DFT results

otherwise H-covered 4H-SiC(11-20), reaction NH2* → NH2(g) (desorption of a radical) at a surface Si atom, a neighbouring C bears H, 1.07 nm² cell; r2SCAN+rVV10 (remark: not checked against measurements); desorption energy: 4.46 eV
aluminum(III) oxide [R-3c, No. 167], corundum phase, relaxed shear deformation on the (0001) plane in the [-1100] direction; RPBE (remark: the same calculation in r2SCAN missed its lab check; in r2SCAN an instability sets in before the peak); ideal shear strength (first peak of the true stress): 17.4 GPa